Simulation summary

formula	symmetry	method	plasma frequency ω$_p$ [eV]	rms Fermi velocity ⟨v_F²⟩^(1/2) [×10⁵ m/s]	product of resistivity and mean free path [×10⁻¹⁶ Ω m²]	minimum plasma frequency [eV]	ħω_p (max) [eV]	product of bulk resistivity and mean free path (ρ$_{0λ}$) along the optimal axis [×10⁻¹⁶ Ω m²]
Y6BiSe4	Cmcm	r2SCAN+rVV10	2.19	2.98	32.9	1.92	2.34	29.4